First-principles data

We ran DFT (r2SCAN) on HfZrO$_4$ (hafnium zirconate) (space group Pmn2$_1$, orthorhombic) and found that its longest Hf–X distance (X = first-shell neighbor) is 2.576 Å.
We ran DFT (r2SCAN) on ferroelectric orthorhombic hafnium dioxide (+3.6% [100]/[010] shear strain) (remark: doubtful: two programs disagree under PBEsol) and found that its longest Hf–X distance (X = first-shell neighbor) is 2.271 Å.
We ran DFT (r2SCAN) on Y$_2$HfTi$_3$Ir$_4$ (space group C222, orthorhombic) (uniaxial strain ∥ [100]: -1.6%) and found that its longest Hf–X distance (X = first-shell neighbor) is 2.611 Å and its mean strain normal to the load axis is 0.555 %.
When Hf$_2$N$_2$S (space group Immm, orthorhombic) (uniaxial strain ∥ [010]: -1.2%) is calculated with DFT-PBEsol, the longest Hf–X distance (X = first-shell neighbor) is 2.120 Å and the mean strain normal to the load axis is 0.366 %.
We ran DFT (r2SCAN) on Hf$_2$ZrTi$_3$N$_6$ (space group C2/m, monoclinic) (uniaxial strain ∥ [100]: -1.6%) and found that its longest Hf–X distance (X = first-shell neighbor) is 2.225 Å and its mean strain normal to the load axis is 0.409 %.
We ran DFT (r2SCAN) on HfZrNiS$_4$ (space group Cm, monoclinic) (+1% isotropic strain within the (001) plane) and found that its longest Hf–X distance (X = first-shell neighbor) is 2.905 Å and its (001) out-of-plane strain is -0.545 %.
We ran r2SCAN+D3(BJ) on HfZrSe2Te2 (space group C2/m) (-1.6% biaxial strain in the (100) plane) and found that its longest Hf–X distance (X = first-shell neighbor) is 2.861 Å and its (100) out-of-plane strain is 0.715 %.
When HfTiPd$_2$W$_2$ (space group Imm2, orthorhombic) (uniaxial strain ∥ [010]: +2.25%) is calculated with DFT (r2SCAN), the longest Hf–X distance (X = first-shell neighbor) is 3.268 Å and the mean strain normal to the load axis is -0.604 %.
When HfTi$_5$Mo$_2$Ga$_4$ (space group C2/m, monoclinic) (+2.4% isotropic strain within the (001) plane) is calculated with DFT (r2SCAN), the longest Hf–X distance (X = first-shell neighbor) is 3.495 Å and the (001) out-of-plane strain is -1.688 %.
We ran DFT (r2SCAN) on HfZrCo$_2$Zn (space group Imm2, orthorhombic) and found that its longest Hf–X distance (X = first-shell neighbor) is 3.344 Å.
When Mg$_6$Hf$_2$ZrIn$_3$ (space group C2/m, monoclinic) (under 4 GPa pressure) is calculated with DFT (r2SCAN), the longest Hf–X distance (X = first-shell neighbor) is 3.072 Å and the volume change is -4.901 %.
When MgHfAg4 (space group Cmmm) (at 1.5 GPa) is calculated with DFT (r2SCAN), the longest Hf–X distance (X = first-shell neighbor) is 2.962 Å and the volume change is -1.350 %.
We ran DFT (r2SCAN) on C49 HfSi2 (space group Cmcm) (+0.5% biaxial strain in the (010) plane) and found that its longest Hf–X distance (X = first-shell neighbor) is 2.949 Å and its (010) out-of-plane strain is -0.431 %.
When Ca$_2$HfZrSbP$_3$ (space group Pm, monoclinic) (-1% isotropic strain within the (001) plane) is calculated with DFT (r2SCAN), the longest Hf–X distance (X = first-shell neighbor) is 2.875 Å and the (001) out-of-plane strain is 0.784 %.
We ran rVV10 on Hf$_3$S$_4$Te$_2$ (space group C2/m, monoclinic) (-2% isotropic strain within the (100) plane) and found that its longest Hf–X distance (X = first-shell neighbor) is 2.882 Å and its (100) out-of-plane strain is 2.372 %.
When HfZr$_2$Co$_3$Zn$_3$In$_3$ (space group Imm2, orthorhombic) is calculated with DFT (r2SCAN), the longest Hf–X distance (X = first-shell neighbor) is 2.736 Å.
We ran DFT (r2SCAN) on SrHfO$_3$ (strontium hafnium oxide) (space group Cmcm, orthorhombic) (+1.5% isotropic strain within the (010) plane) and found that its longest Hf–X distance (X = first-shell neighbor) is 2.107 Å and its (010) out-of-plane strain is -1.040 %.
When Hf$_3$ZrTi$_2$Au$_3$Cu$_3$ (space group Cmm2, orthorhombic) is calculated with DFT (r2SCAN), the longest Hf–X distance (X = first-shell neighbor) is 3.361 Å.
We ran r2SCAN+D3(BJ) on HfVI$_6$ (space group C2/m, monoclinic) (-0.75% isotropic strain within the (0001) plane) and found that its longest Hf–X distance (X = first-shell neighbor) is 2.840 Å and its (0001) out-of-plane strain is 0.102 %.
When HfTi$_4$Mn (space group C2/m, monoclinic) (-3.6% isotropic strain within the (001) plane) is calculated with DFT (r2SCAN), the longest Hf–X distance (X = first-shell neighbor) is 3.163 Å and the (001) out-of-plane strain is 2.804 %.
When Hf$_3$SnO$_8$ (space group I-42m, tetragonal) (+1.2% isotropic strain within the (001) plane) is calculated with DFT (r2SCAN) (remark: doubtful: the result may have an error that comes from the set-up or the analysis), the longest Hf–X distance (X = first-shell neighbor) is 2.269 Å.
We ran hybrid DFT (HSE06) on beta-HfMo2O8 (space group C2/c) (+2% biaxial strain in the (001) plane) and found that its longest Hf–X distance (X = first-shell neighbor) is 2.369 Å and its (001) out-of-plane strain is -1.455 %.